Calculations on silver on a lattice site in diamond cubic elemental silicon (charge 0, spin 1/2, about Cs symmetry, nucleus: Si with 3 Si at 2.32 to 2.34 Å and 1 Ag at 2.45 Å, 4.0 Å from the atom with the most spin) with PBEsol on HSE06 geometries (remark: not the lowest state that a search found; not HSE06's ground state; may be spin-contaminated; sensitive to the k-mesh; rough, as it's sensitive to the k-mesh; the isotropic part lacks core polarization) yield a Fermi-contact hyperfine coupling a for silicon-29 of -63.5 MHz and an anisotropic HF interaction constant b for ²⁹Si (defined by A∥ = a + 2b) of -18.7 MHz.
Calculations on a cobalt substitutional on silicon in 4H-carborundum (4H polytype, charge 0, spin 1/2, on the hexagonal site of Si, about Cs symmetry, nucleus: Si with 4 C at 1.88 to 1.90 Å, 3.06 Å from the atom with the most spin, mean of 4 alike) with DD-PBE0 on HSE06 geometries (remark: may be spin-contaminated; the isotropic part lacks core polarization) yield a Fermi-contact hyperfine coupling a for silicon-29 of -6.73 MHz and an anisotropic HF interaction constant b for ²⁹Si (defined by A∥ = a + 2b) of -0.52 MHz.